Simulation summary

KSbI₄ [C2/m, no. 12], -0.75% biaxial strain in the (100) plane
functional: r2SCAN+D3(BJ)
strain energy per atom: 0.379 meV atom⁻¹
average in-plane stress (tensile positive): -0.175 GPa

LaRhPdSbAs [P4/nmm], -1.5% biaxial strain in the (001) plane
functional: GGA-PBEsol
strain energy per atom: 5.478 meV atom⁻¹
average in-plane stress (tensile positive): -2.599 GPa

Zn₄S₂SeTe [P3m1, no. 156], -2% uniaxial strain along [0001]
functional: Stillinger-Weber (force field)
strain energy per atom: 2.947 meV atom⁻¹
uniaxial stress σ (positive in tension): -2.050 GPa

AlGa₄NP₄ [R3m, no. 160], -4.5% biaxial strain in the (0001) plane, other dimensions held
functional: rMS-RPBEl
strain energy per atom: 56.65 meV atom⁻¹
average in-plane stress (tensile positive): -11.77 GPa

CdSiN2 [I-42d], +2.4% biaxial strain in the (001) plane
functional: GGA-PBEsol
strain energy per atom: 8.221 meV atom⁻¹
average in-plane stress (tensile positive): 4.606 GPa

KGdTe₂ [R-3m, no. 166], +1.5% uniaxial strain along [1-100], other dimensions held
functional: SevenNet-0 (machine-learned potential)
strain energy per atom: 1.086 meV atom⁻¹
uniaxial stress σ (positive in tension): 0.632 GPa

Al₃B₄P₅As₂ [Imm2, no. 44], +0.75% biaxial strain in the (010) plane
functional: r²SCAN
strain energy per atom: 1.535 meV atom⁻¹
average in-plane stress (tensile positive): 2.143 GPa

Mo₂S₂SeTe, 2D form, +2.4% biaxial strain in its plane
functional: DFT-LDA
strain energy per atom: 14.59 meV atom⁻¹
average in-plane stress (tensile positive): 3.287 N/m

Rb₂K₂ZnP₂ [R-3m, no. 166], +2.4% uniaxial strain along [1-100]
functional: GGA-PBEsol
strain energy per atom: 1.407 meV atom⁻¹
uniaxial stress σ (positive in tension): 0.555 GPa

Ta₄VPd [Amm2, no. 38], +3% uniaxial strain along [100], other dimensions held
functional: MACE-MPA-0 (machine-learned potential)
strain energy per atom: 11.12 meV atom⁻¹
uniaxial stress σ (positive in tension): 6.812 GPa

kesterite-type Cu₂ZnSnSe₄, +3% shear strain between [100] and [001]
functional: SOGGA
strain energy per atom: 2.181 meV atom⁻¹
shearing stress (τ): 1.050 GPa

V₁₁Co [Immm, no. 71], +1.2% uniaxial strain along [001]
functional: MEAM (force field)
strain energy per atom: 0.823 meV atom⁻¹
uniaxial stress σ (positive in tension): 1.621 GPa

Zr2N2O [I4/mmm], +3% biaxial strain in the (100) plane
functional: PET-OMat-S (machine-learned potential)
strain energy per atom: 16.27 meV atom⁻¹
average in-plane stress (tensile positive): 5.021 GPa

wolframite InTaO₄, -1% biaxial strain in the (010) plane
functional: CHGNet 0.3.0+D3(BJ) (machine-learned potential)
strain energy per atom: 1.601 meV atom⁻¹
average in-plane stress (tensile positive): -2.215 GPa

Ruddlesden–Popper Sr₃Ti₂O₇, -4.5% biaxial strain in the (110) plane
functional: PET-OMat-S+D3(BJ) (machine-learned potential)
strain energy per atom: 55.79 meV atom⁻¹
average in-plane stress (tensile positive): -16.55 GPa

AgAlS₂ [P3m1, no. 156], +1% uniaxial strain along [11-20]
functional: GGA-PBEsol
strain energy per atom: 0.565 meV atom⁻¹
uniaxial stress σ (positive in tension): 1.026 GPa

TiS₃ [P2₁/m, no. 11], +3% shear strain between [010] and [001]
functional: SCAN+rVV10
strain energy per atom: -0.034 meV atom⁻¹
shearing stress (τ): 0.846 GPa

Bi₂SbTe₃ [P-3m1, no. 164], -4.5% uniaxial strain along [0001], other dimensions held
functional: PET-OMat-S+D3(BJ) (machine-learned potential)
strain energy per atom: 10.43 meV atom⁻¹
uniaxial stress σ (positive in tension): -2.487 GPa

anatase TiO₂ [I4₁/amd, no. 141], -3% biaxial strain in the (001) plane
functional: r²SCAN
strain energy per atom: 20.04 meV atom⁻¹
average in-plane stress (tensile positive): -9.209 GPa

BaPbAu2As2 [P-3m1], -0.8% biaxial strain in the (11-20) plane
functional: PET-OMAD-S (machine-learned potential)
strain energy per atom: 1.046 meV atom⁻¹
average in-plane stress (tensile positive): -0.830 GPa

Ta₆W [C2/m, no. 12], +4.5% biaxial strain in the (010) plane
functional: SevenNet-l3i5 (machine-learned potential)
strain energy per atom: 34.22 meV atom⁻¹
average in-plane stress (tensile positive): 6.298 GPa

C₆H₄F₈N₂O₆ [P-1, no. 2], -1.5% uniaxial strain along [100], other dimensions held
functional: rVV10
strain energy per atom: 0.253 meV atom⁻¹
uniaxial stress σ (positive in tension): -0.445 GPa

NiCu₆ [C2/m, no. 12], +0.75% uniaxial strain along [010]
functional: MEAM (force field)
strain energy per atom: 0.306 meV atom⁻¹
uniaxial stress σ (positive in tension): 1.106 GPa

Cd₂Zn₃S₃Se₂ [R3m, no. 160], +2.4% uniaxial strain along [0001], other dimensions held
functional: GGA-PBEsol
strain energy per atom: 4.300 meV atom⁻¹
uniaxial stress σ (positive in tension): 2.748 GPa

Li3SeH [Pm-3m], +0.5% biaxial strain in the (111) plane
functional: SG4
strain energy per atom: 0.068 meV atom⁻¹
average in-plane stress (tensile positive): 0.532 GPa

PbTe [P6₃/mmc, no. 194], +2% uniaxial strain along [0001]
functional: MACE-MPA-0 (machine-learned potential)
strain energy per atom: 2.204 meV atom⁻¹
uniaxial stress σ (positive in tension): 0.992 GPa

hexagonal Li₃Sb, +2.4% biaxial strain in the (0001) plane
functional: PET-MAD-S 1.6 (machine-learned potential)
strain energy per atom: 5.942 meV atom⁻¹
average in-plane stress (tensile positive): 1.909 GPa

In₆AlSb₇ [R3m, no. 160], -1% uniaxial strain along [0001]
functional: PBEsol+D3
strain energy per atom: 0.735 meV atom⁻¹
uniaxial stress σ (positive in tension): -0.702 GPa

SrLaAgSe₃ [C2/m, no. 12], +1.5% biaxial strain in the (010) plane, other dimensions held
functional: PET-OMAD-S (machine-learned potential)
strain energy per atom: 3.289 meV atom⁻¹
average in-plane stress (tensile positive): 1.258 GPa

MoPt3 [Pm-3m], +1.5% biaxial strain in the (001) plane
functional: SevenNet-0 (machine-learned potential)
strain energy per atom: 3.109 meV atom⁻¹
average in-plane stress (tensile positive): 2.038 GPa

CB4Cl6O [R3m], +4.5% shear strain between [0001] and [11-20]
functional: PET-OMAD-S+D3(BJ) (machine-learned potential)
strain energy per atom: 0.255 meV atom⁻¹
shearing stress (τ): 0.101 GPa

tetragonal SrSnO3 [I4/mcm], -1.5% biaxial strain in the (001) plane
functional: r²SCAN
strain energy per atom: 5.960 meV atom⁻¹
average in-plane stress (tensile positive): -4.580 GPa